{"formula": "ordered Cd0.25Hg0.75Te", "sg": "I-42m", "xc": "DFT-PBEsol", "bulk modulus [GPa]": 42}
{"formula": "YPt2Sn", "case": "(10-10) film, slab thickness of about 12 Å", "xc": "HISS", "work function [eV]": 3.79}
{"formula": "Ti4Pt4GeSi3", "sg": "I-42m", "case": "arsenic incorporated on the silicon sublattice (AsSi) (site 2 of 2), site fraction 1/6", "xc": "DFT-r2SCAN", "substitution energy [eV]": 1.06}
{"formula": "TaIr5Al4", "sg": "P4/mmm", "case": "neutral aluminum on the iridium site (AlIr) (8-fold site), 40-atom host supercell, chemical potentials taken from the elemental phases", "xc": "DFT-HSE06", "remark": "doubtful: it includes the strain energy of another functional's geometry", "defect formation energy [eV]": 2.95}
{"formula": "SnPtS2Te2", "sg": "Pm", "xc": "HSE06+D3(BJ)", "calculated widest gap near the Fermi level [eV]": 0.493, "calculated gap between filled and empty levels [eV]": 0.493}
{"formula": "Ca2Ni3CuSi2", "sg": "P3m1", "case": "neutral silicon on the copper site (SiCu), 32-atom host supercell, chemical potentials taken from the elemental phases", "xc": "SevenNet-0 (machine-learned potential)", "defect formation energy [eV]": -0.59}
{"formula": "HfTiAsP", "sg": "P-6m2", "case": "Zr substituting for Hf, 1 in 8", "xc": "DFT-HSE06", "remark": "doubtful: it includes the strain energy of another functional's geometry", "substitution energy [eV]": -0.26}
{"formula": "Fe4Co3Ni9", "sg": "P-4m2", "xc": "r2SCAN+rVV10", "remark": "doubtful: it includes the strain energy of another functional's geometry", "energy of formation [eV/atom]": -0.11}